First-principles data

A Ta atom (bonded to 3 O at 1.99 to 2.12 Å and 5 N at 2.19 to 2.52 Å; bonded to the added O; 0.5 Å outside the electrode's outer plane) at interstitial O (2.2 Å into the amorphous HfO2 from the electrode's outer plane) in a stack of amorphous HfO₂ layer between (001)-oriented TaN electrodes with an additional 4.8 oxygen atoms per square nanometre was studied in r2SCAN ΔSCF (remark: atoms' shifts narrowly missed their lab check; one small model of the interface; the stack has a lower, rebuilt form), where its difference of the Ta 4f binding energy from that of gaseous TaF5 (the solid's counted from the Fermi level, and the gas's from the vacuum level) equals -10.59 eV and its core-level Ta 4f binding-energy shift (relative to the mean line inside the electrode without the defect) equals 1.27 eV.